Computed values

ordered InTe0.5Se0.5 (Cm), Cm order with 56% unlike pairs / DFT-LDA (remark: doubtful: it includes the strain energy of another functional's geometry) / energy relative to the Cm ordering with 48% unlike pairs: -2.932 meV/atom
CaZrC4 (P-1), P-1 order with 50% unlike pairs / PET-OMat-S (machine-learned potential) / E_f: -0.1 eV/atom
SnSi4Ge5 (I-4), -1% uniaxial strain along [001] / DFT (PBEsol) / electron effective mass m*: 0.26 m_0
Hf2SeSF4 (P4/mmm) / DFT (PBE) / average volume per atom: 21 Å³/atom
α′-Ag3In (Pm-3m), +1% biaxial strain in the (110) plane / RPBE / density of states within about 0.2 eV of the Fermi energy: 0.288 states/eV per atom / Fermi-surface average of vF: 12.39 10⁵ m/s
Ba2ZrNbO6 (Fm-3m) / DFT-LDA / density of states within about 0.2 eV of the Fermi energy: 0.201 states/eV per atom
In2GaP3 (I-4m2), -1% biaxial strain in the (001) plane / SevenNet-0 (machine-learned potential) / lowest zone-center optical phonon frequency (negative if imaginary): 63.28 cm-1
WC-type vanadium nitride, +2% uniaxial strain along [1-100] / DFT (PBEsol) (remark: without LO-TO splitting) / highest-frequency Γ mode without LO–TO splitting: 602 cm-1